First-principles data

Formula; Symmetry; Case; Method; Theoretical bandgap [eV]
PdPtTeSe3; Pc; (001) in-plane biaxial strain of +2%; rev-vdW-DF2; 0.00
PbGeO2; P4/nmm; -; DFT-LDA; 1.06